* (101)-oriented alpha-cristobalite SiO2 with 4.9 Q3 Si-OH surface sites per nm², band of the O-H stretch of weakly hydrogen-bonded OH bonded to Si (one mode per cell) at the reacting site after the step O-MoCl4* + H2S → O-MoCl3(SH)* + HCl (earlier: MoCl5 binds at O-H and loses Cl as HCl), 1.6 nm² cell: rev-vdW-DF2 (remark: the product may have lower forms) mean length of the stretching bonds 0.981 Å
* β-Si3N4(0001) with 6.0 NH2 and 6.0 NH per nm², band of the N-C stretch of CH2 bonded to C and N (mixed with the N-C stretch of CH3 bonded to N; the higher in wavenumber of 2 such; one mode per cell) at the reacting site before the step N-Hf(NH2)(NEtMe)2* + NH3 → N-Hf(NH2)2(NEtMe)* + HNEtMe (earlier: Hf(NEtMe)4 binds at N-H and loses NEtMe as HNEtMe, then NH3 replaces the grafted group's NEtMe with NH2, releasing HNEtMe), 1.5 nm² cell: PBEsol mean length of the stretching bonds 1.450 Å